formula, case, method, remark, result
an O vacancy with added F near the interface of SiO2 on the polar faces of 4H-SiC (model 3), "0.8 Å into the amorphous SiO2 from interface 1, the Si face, (0001), of 4H-SiC against SiO2", DFT-r2SCAN, one site in one model; the passivant doesn't stay bonded at the defect; not checked against measurements, binding energy (positive if bound) relative to interstitial F 3.1 Å into the amorphous SiO2 (Fermi level at mid-gap of 4H-SiC) 1.26 eV; binding energy (positive if bound) relative to interstitial F 3.1 Å into the amorphous SiO2 (Fermi level at the CBM of 4H-SiC) 0.68 eV
gaseous GaCl3(OMe2), name: trichloro(dimethyl ether)gallium, G0W0@ωB97X-D3(BJ)//ωB97X-D3(BJ), not checked against measurements, "ionisation energy of occupied level 20, counted from the highest, degenerate levels grouped 27.4 eV; ionisation energy of occupied level 21, counted from the highest, degenerate levels grouped 34.0 eV"
"Si-doped m-Hf0.75Zr0.25O2 (P21/c), 3.12 cat% Si", "unstressed, disorder represented by a single Hf23Zr8SiO64 quasirandom cell", DFT-PBEsol, not checked against measurements, minimum pseudocubic lattice parameter 5.093 Å; intermediate edge length of the pseudocubic cell 5.156 Å; length of the longest pseudocubic cell edge 5.295 Å
monoclinic ZrO2, "yttrium at the zirconium position neighboring germanium at the zirconium position (Y_Zr–Ge_Zr), ground-state configuration in each charge state", DFT-HSE06, the pair may not be bound; not checked against measurements, "algebraically smallest eigenvalue of Pij, the elastic dipole tensor, in the -3 charge state with EF at the valence-band edge (positive if the crystal expands) 12.0 eV; median eigenvalue of Pij for q = -3 and EF = Ev (positive = lattice expansion) 18.6 eV; largest principal value of the elastic dipole tensor in charge state -3 with the Fermi level at the VBM (positive for lattice expansion) 29.5 eV"